{"compound": "Ni2MnPtO8", "space_group": "P2/m, monoclinic", "method": "r2SCAN+U", "Bader volume averaged over Ni sites [Å³]": 7.3, "Bader volume averaged over Mn sites [Å³]": 6.7, "Bader volume averaged over Pt sites [Å³]": 11.4, "Bader volume averaged over O sites [Å³]": 10.3}
{"compound": "LaAgGa2", "space_group": "Cmcm, orthorhombic", "method": "r2SCAN meta-GGA", "Bader volume averaged over La sites [Å³]": 22.6, "Bader volume averaged over Ag sites [Å³]": 22.1, "Bader volume averaged over Ga sites [Å³]": 20.5}
{"compound": "RbAgSrI4", "space_group": "P21/m", "method": "r2SCAN+rVV10", "Bader volume averaged over Rb sites [Å³]": 30.7, "Bader volume averaged over Ag sites [Å³]": 23.6, "Bader volume averaged over Sr sites [Å³]": 21.3, "Bader volume averaged over I sites [Å³]": 51.5}
{"compound": "CeRhPb", "space_group": "P-62m", "method": "r2SCAN meta-GGA", "Bader volume averaged over Ce sites [Å³]": 20.9, "Bader volume averaged over Rh sites [Å³]": 22.9, "Bader volume averaged over Pb sites [Å³]": 25.3}
{"compound": "La2Zn3GaGe4", "space_group": "P-4m2, tetragonal", "method": "r2SCAN meta-GGA", "Bader volume averaged over La sites [Å³]": 23.0, "Bader volume averaged over Zn sites [Å³]": 15.8, "Bader volume averaged over Ga sites [Å³]": 18.4, "Bader volume averaged over Ge sites [Å³]": 22.7}
{"compound": "Ta2NiPd6", "space_group": "P42/mnm", "method": "r2SCAN meta-GGA", "Bader volume averaged over Ta sites [Å³]": 12.9, "Bader volume averaged over Ni sites [Å³]": 11.8, "Bader volume averaged over Pd sites [Å³]": 15.9}
{"compound": "ScTi2Pt3", "space_group": "P2/m, monoclinic", "method": "r2SCAN meta-GGA", "Bader volume averaged over Sc sites [Å³]": 9.8, "Bader volume averaged over Ti sites [Å³]": 9.9, "Bader volume averaged over Pt sites [Å³]": 22.4}
{"compound": "Li6Pb2O7", "space_group": "P-1, triclinic", "method": "r2SCAN meta-GGA", "Bader volume averaged over Li sites [Å³]": 3.2, "Bader volume averaged over Pb sites [Å³]": 13.9, "Bader volume averaged over O sites [Å³]": 17.3}
{"compound": "La4YAu5", "space_group": "P4/mmm", "method": "r2SCAN meta-GGA", "Bader volume averaged over La sites [Å³]": 22.7, "Bader volume averaged over Y sites [Å³]": 15.8, "Bader volume averaged over Au sites [Å³]": 30.8}
{"compound": "WO3", "space_group": "Pm, monoclinic", "method": "r2SCAN meta-GGA", "Bader volume averaged over W sites [Å³]": 9.2, "Bader volume averaged over O sites [Å³]": 15.3}
{"compound": "MoRh4Zn3", "space_group": "P4/mmm, tetragonal", "method": "r2SCAN meta-GGA", "Bader volume averaged over Mo sites [Å³]": 12.8, "Bader volume averaged over Rh sites [Å³]": 16.2, "Bader volume averaged over Zn sites [Å³]": 10.7}
{"compound": "MgCo2B6", "space_group": "Immm", "method": "r2SCAN meta-GGA", "Bader volume averaged over Mg sites [Å³]": 5.4, "Bader volume averaged over Co sites [Å³]": 9.1, "Bader volume averaged over B sites [Å³]": 8.6}